Computed values

Within rVV10, monoclinic SnF4 (tin(IV) fluoride) (C2/c) (at 2 GPa) (remark: without LO-TO splitting) is found to have a highest phonon wavenumber at q = 0 (without LO–TO splitting) of 505 cm-1.
Within PET-OMat-S (machine-learned potential), Ti5Ni4Pt (P4/mmm) (remark: without LO-TO splitting) is found to have a highest phonon wavenumber at q = 0 (without LO–TO splitting) of 255 cm-1.